Computed values

crystal, space group, system, functional, remark, result
boron nitride, F4̄3m, "Ptᵢ, chemical potentials referenced to the elemental phases", r2SCAN with HSE06 band edges, a lower state may be missing; the guest may have taken a host atom's site; not converged with the cell's size; not checked against measurements, defect formation energy with E_F halfway between the VBM and CBM 19.42 eV; most stable charge state with the Fermi level at midgap 1 e
a-InGaZnO (In:Ga:Zn = 5:1:3), -, "O atom (neighbours In at 2.09 Å (which has 5 O), In at 2.09 Å (4 O), In at 2.20 Å (6 O), Zn at 2.21 Å (5 O); 2.74 Å from the defect) at an O vacancy with one H 2.3 Å away (charge 0; as H on metal; the missing O was bonded to 3 In and 1 Zn; the metals nearest to the vacant site are In at 1.9 Å, In at 2.0 Å, In at 2.7 Å, Zn at 2.7 Å and In at 3.4 Å)", r2SCAN, not checked against measurements; a learned potential made the glass; the structure isn't a minimum in HSE06; this form is never the stable one in HSE06, oxygen-17 isotropic hyperfine coupling (HFC) -35.8 MHz; smallest-magnitude ¹⁷O A-tensor principal component -26.4 MHz; ¹⁷O hyperfine principal value (intermediate in magnitude) -26.6 MHz; largest-magnitude ¹⁷O A-tensor principal component -54.4 MHz
H/Si(100) at a coverage of 1.7 nm⁻² (substrate initially bare with p(2×2) buckled dimers), -, "recoil ejection of H from the surface, outermost H coordinated to 1 Si of the surface, kicked straight out along the normal, lateral cell area 1.18 nm², 0 K", RPBE on r2SCAN geometries, the same calculation in r2SCAN missed its lab check on differences between elements' cohesive energies, frozen-geometry removal energy E_rem of neutral H 3.33 eV
non-crystalline In-Zn oxide of metal composition In:Zn = 1:5, -, "Zn atom (with a share of the trapped electrons; neighbours O at 1.98, 2.06 and 2.09 Å; nearest metal Zn at 2.60 Å; 1.67 Å from the defect) at an O vacancy (charge 0; the missing O was bonded to 1 In and 3 Zn; nearest metals Zn at 1.7 Å, Zn at 1.7 Å, Zn at 1.7 Å, In at 2.5 Å and In at 3.4 Å)", LAK ΔSCF on r2SCAN geometries, not checked against measurements; a learned potential made the glass, Zn 2p BE shift vs. mean Zn BE of the defect-free film 0.05 eV